Simulation summary

Calculations on the point defect Cu_Ge in α-germanium (at the measured lattice, charge -2, spin 1/2, about Cs symmetry, nucleus: Ge with 4 Ge at 2.44 to 2.46 Å, 6.0 Å from the atom with the most spin) with DD-PBE0 on HSE06 geometries (remark: probably depends on the cell's size; sensitive to the k-mesh; the isotropic part lacks core polarization) yield an isotropic component of the germanium-73 hyperfine tensor of -4.74 MHz and a ⁷³Ge anisotropic hf coupling A_aniso (A∥ = A_iso + 2A_aniso) of -1.04 MHz.
Calculations on antipolar orthorhombic (Pbca) ZrO2 with In on 6.25% of the cation sites and compensating vacancies on 1.56% of the O sites (clamped to the polar phase's (001) plane at 0% biaxial strain, in its own lowest orientation, one quasi-random Zr30In2O63 cell) with HSE06 on r2SCAN+rVV10 geometries (remark: not checked against measurements) yield a calculated energy gap (counting any defect levels) of 4.95 eV.